wurtzite Al0.67Sc0.33N(0001) thin-film capacitor with its top and bottom Al(111) electrodes shorted together, 8 cation planes thick, ordered alloy with zigzag chains of the rarer cation, fcc Al strained to fit the film, abrupt single-domain model, with 1/3 N added for each outermost cation at its top interface, polarized toward the top interface, at the interface that the polarization points toward
functional: r2SCAN+rVV10
remark: not checked against measurements; an electrode reconstructed
areal density of contacts from the film's N to the electrode's Al: 10.9 per nm²
shortest length of contacts from the film's N to the electrode's Al: 1.88 Å
mean length of contacts from the film's N to the electrode's Al: 1.89 Å
areal density of contacts from the film's Sc to the electrode's Al: 3.6 per nm²
shortest length of contacts from the film's Sc to the electrode's Al: 2.98 Å
mean length of contacts from the film's Sc to the electrode's Al: 2.98 Å